Simulation summary

ZnV3 (Pm-3n, no. 223)
functional: r²SCAN
net magnetization: 0.00 Bohr magnetons per atom

rhombohedral NiLaO3
functional: GGA-PBEsol
remark: the magnetic order is undecided
net magnetization: 0.03 Bohr magnetons per atom

4H-SnS2 (P63mc, no. 186)
functional: HSE06+D3
net magnetization: 0.00 Bohr magnetons per atom

ReTa3Bi12O28 (P1, no. 1)
functional: r²SCAN
net magnetization: 0.00 Bohr magnetons per atom

CrBi8Sb3S16Br4 (C2/m, no. 12)
functional: r²SCAN+rVV10
net magnetization: 0.00 Bohr magnetons per atom

PdNiCuO4 (Imma, no. 74)
functional: r²SCANh
net magnetization: 0.00 Bohr magnetons per atom

Ti6In2O (C2/m)
functional: r²SCAN
net magnetization: 0.00 Bohr magnetons per atom

W7OsS16 (Cm, no. 8)
functional: HSE06+D3
net magnetization: 0.00 Bohr magnetons per atom